First-principles data

Task: estimate the DFT (r2SCAN) result for RbKAuAs in P2₁/m ((010) in-plane biaxial strain of -1.5%) (remark: without LO-TO splitting).
Answer: ω_max(Γ) 210 cm^-1

Task: estimate the DFT-PBEsol result for AgPbP in R3m (remark: without LO-TO splitting).
Answer: ω_max(Γ) 374 cm^-1

Task: estimate the PET-OMat-S (machine-learned potential) result for Hg₄SSeTe₂ in R3m (remark: without LO-TO splitting).
Answer: ω_max(Γ) 219 cm^-1

Task: estimate the DFT-PBEsol result for Cu2CdSiS4 in Pmn21 (at 10 GPa) (remark: without LO-TO splitting).
Answer: ω_max(Γ) 573 cm^-1

Task: estimate the DFT-PBEsol result for CsK₂ScP₂O₈ in P3̄m1 (uniaxial [112̄0] strain of -1.2%) (remark: without LO-TO splitting).
Answer: ω_max(Γ) 1140 cm^-1

Task: estimate the r2SCAN+rVV10 result for Hf₃TiSe₅Te₃ in P3m1 (at 8 GPa) (remark: without LO-TO splitting).
Answer: ω_max(Γ) 311 cm^-1

Q: What does DFT-PBEsol give for ScZrRuCo in P4mm (remark: without LO-TO splitting)?
A: The ω_max(Γ) is 308 cm^-1.

Task: estimate the DFT (r2SCAN) result for PdTl₂F₆ in Fm3̄m (uniaxial [110] strain of -1.5%) (remark: without LO-TO splitting).
Answer: ω_max(Γ) 591 cm^-1